Computed values

## corundum (alumina), substitutional Fe on the Al site ($\mathrm{Fe_{Al}}$), charge-state-specific ground-state geometry
DD-r2SCAN results
remark: not checked against measurements
relaxation volume for q = +1, E$_F$ at the VBM: 0.4 Å³
relaxation volume of the defect with charge +1, electron chemical potential at the CBM: 8.5 Å³

## monoclinic IGZO (InGaZnO$_4$) [P2/m], substitutional Cr on the Ga site ($\mathrm{Cr_{Ga}}$), ordered cations, ground-state configuration in each charge state
DFT-HSE06 results
remark: not checked against measurements
relaxation volume for q = +1, E$_F$ at the VBM: 0.7 Å³
relaxation volume of the defect with charge +1, electron chemical potential at the CBM: 4.4 Å³

## tetragonal Al$_4$Ca [I4/mmm], Al-on-Ca antisite defect ($\mathrm{Al_{Ca}}$)
DFT-r2SCAN results
relaxation volume in a 125-site supercell: -2.9 Å³

## 4H-silicon carbide, substitutional Ca on the Si site ($\mathrm{Ca_{Si}}$), charge-state-specific ground-state geometry
DFT-HSE06 results
remark: the spin is unsure; not checked against measurements
relaxation volume ΔV$_{rel}$ of the 0 charge state: 13.4 Å³
strain derivative of the formation energy in charge state 0 under tensile biaxial strain in the (001) plane: -385 meV/%
dE_f/dε (uniaxial stress ∥ [100], tensile ε > 0, q = 0): -152 meV/%

## zinc-blende SiGe [F-43m], S on Si's site, an ordered alloy, in its lowest form at each charge
DD-r2SCAN results
remark: not checked against measurements
relaxation volume for q = +2, E$_F$ at the VBM: 4.5 Å³
relaxation volume of the defect with charge +2, electron chemical potential at the CBM: -0.8 Å³
linear strain dependence of the formation energy under in-plane biaxial tension on (001), defect charge +2, Fermi level pinned at the valence band edge: -32 meV/%
dE^f/dε under [110] uniaxial tension, charge state +2, E$_F$ = E$_V$: -15 meV/%

## zinc-blende ZnS, H–vacancy complex ($\mathrm{H_{i}}$–$\mathrm{V_{S}}$), charge-state-specific ground-state geometry
DFT-r2SCAN results
remark: not checked against measurements
relaxation volume for q = -1, E$_F$ at the VBM: -12.5 Å³
relaxation volume of the defect with charge -1, electron chemical potential at the CBM: -21.8 Å³
biaxial strain coefficient of the defect formation energy ((001) plane, tensile positive), lowest value over all orientations, charge state -1, Fermi energy at the valence-band edge: -1 meV/%
biaxial strain coefficient of the defect formation energy ((001) plane, tensile positive), highest value over all orientations, charge state -1, Fermi energy at the valence-band edge: 150 meV/%
strain sensitivity of the defect formation energy under [110] uniaxial tensile stress, signed minimum over orientations (q = -1, Fermi level at VBM): 0 meV/%
max. dE_f/dε over orientations (uniaxial stress ∥ [110], tensile ε > 0, q = -1, E$_F$ = E$_{VBM}$): 79 meV/%

## nickel (Ni), substitutional Al ($\mathrm{Al_{Ni}}$)
DFT-PBEsol results
remark: the same calculation in RPBE missed its lab check
defect relaxation volume: 1.9 Å³
slope of the defect formation energy versus biaxial strain in the (111) plane (tensile positive): -38 meV/%
strain derivative of the defect formation energy under uniaxial tension along [100]: -7 meV/%

## molybdenum (Mo), substitutional Sb ($\mathrm{Sb_{Mo}}$)
RPBE results
remark: the same calculation in PBEsol missed its lab check
defect relaxation volume: 4.1 Å³
slope of the defect formation energy versus biaxial strain in the (110) plane (tensile positive): -70 meV/%
strain derivative of the defect formation energy under uniaxial tension along [100]: -31 meV/%